Simulation summary

Mg2GaTaN4 (magnesium gallium tantalum nitride) (Pmn21), evaluated at temperature T = 300 K | DFT-r2SCAN | cubic-to-harmonic force ratio in percent at classical thermal displacements 14 | 4ph percentage of the scattering rate of heat-carrying modes 2 | 100 × κC/(κP + κC) 0.00
orthorhombic Ca2Si (Pnma), at 600 K | DFT-r2SCAN | wavenumber below which modes carry 50% of the heat in a polycrystal with 100 nm grains 72 cm-1 | wavenumber below which modes carry 90% of the heat in a polycrystal with 100 nm grains 197 cm-1
chalcopyrite zinc germanium nitride | DFT-r2SCAN | compressive thermal stress along a per unit temperature rise in a fixed cell at 300 K 2.5 MPa/K | temperature derivative of thermal pressure in the b direction at 300 K 2.5 MPa/K | thermal pressure slope ∂Pth/∂T along c at 300 K 2.2 MPa/K
TeSO4 (Ima2) | DFT-r2SCAN | formation energy from the elements -1.05 eV/atom
CaCu2O2 (I41/amd), electrons | r²SCAN + SOC | S at carrier concentration 1e+18 cm⁻³ and T = 900 K -484 μV K⁻¹ | S at carrier concentration 1e+19 cm⁻³ and T = 900 K -291 μV K⁻¹ | S at carrier concentration 1e+20 cm⁻³ and T = 900 K -139 μV K⁻¹
2H-tin(IV) sulfide | r²SCAN+rVV10 | mass-specific heat capacity at 300 K 0.373 J g⁻¹ K⁻¹
niobium(V) oxychloride (P-421m) | r²SCAN+rVV10 (remark: without LO-TO splitting) | ω_max(Γ) 649 cm-1
Ni2FeTaO6 (nickel iron tantalum oxide) (R3), evaluated at temperature T = 300 K | r²SCAN+U | phonon frequency below which 50% of the heat is carried 65 cm-1 | phonon frequency below which 90% of the heat is carried 167 cm-1
PrEr3S6 (P21/m), at 600 K | DFT-r2SCAN | median free path of the heat carriers 18 nm | median group velocity of heat-carrying phonons 2.2 km s⁻¹ | median τ of heat-carrying phonons 8.5 ps
MgZn3S4 (I-42m) | DFT-r2SCAN | lattice dilation term of the bandgap temperature coefficient at 300 K -0.09 meV/K | zero-point lattice expansion (ZPLE) contribution to the band gap ZPR -26 meV | lattice-expansion term of the band-gap renormalisation at 300 K -38 meV
Ta6S (tantalum sulfide) (C2/c) | DFT-r2SCAN | Ta phonon band center 133 cm-1 | S phonon band center 329 cm-1
CaGeO6Se (P312) | DFT-r2SCAN (remark: without LO-TO splitting) | ω_max(Γ) 740 cm-1